With fully quasi-harmonic phonons in HSE06 (with r2SCAN's k-mesh correction), we obtain for monoclinic zirconium oxide (No. 14) an average linear thermal expansion coefficient at 300 K (HSE06, full QHA) of 6.1 ppm/°C. Measurements on it find a linear thermal expansion coefficient of 7.7 10⁻⁶/K (monoclinic). With fully quasi-harmonic phonons in HSE06 (with r2SCAN's k-mesh correction), we obtain for Sc₂InS₄ (No. 12) an average linear thermal expansion coefficient at 300 K (HSE06, full QHA) of 8.5 ppm/°C. Calculations on chalcopyrite magnesium silicon arsenide (No. 122) with fully quasi-harmonic phonons in HSE06 (with r2SCAN's k-mesh correction) yield an average linear thermal expansion coefficient at 300 K (HSE06, full QHA) of 4.5 ppm/°C.